First-principles data

1. bare θ-TaN(0001), ending in Ta, surface Ta atom (bonded to 3 N, and to Cl and Hf of the adsorbate; level with the adsorbate-free surface's top heavy atom; one of 2 alike) beside reacted HfCl4 (split into Cl2Hf (on Ta) and 2 × Cl (on Ta)), 1.12 nm⁻² coverage: PBEsol ΔSCF on r2SCAN+rVV10 geometries (remark: its lab check passed, but had no case like this; the surface is metastable, as it has a lower form; its calibration, in a metal, may not carry over; other products may be lower) Ta 4f7/2 binding energy (referenced to the Fermi level, calibrated to one measured line) 22.40 eV
2. clean Ta(110), surface Ta atom (bonded to 10 Ta, and to 2 F of the adsorbate; 0.1 Å above the adsorbate-free surface's top heavy atom) beside reacted XeF2 (split into Xe (with no bond to the surface) and 2 × F (on Ta)), 0.81 nm⁻² coverage: PBEsol ΔSCF on r2SCAN+rVV10 geometries (remark: its lab check passed, but had no case like this; other products may be lower) Ta 4f7/2 binding energy (referenced to the Fermi level, calibrated to one measured line) 22.39 eV, ΔEB(Ta 4f7/2) relative to the substrate line 0.83 eV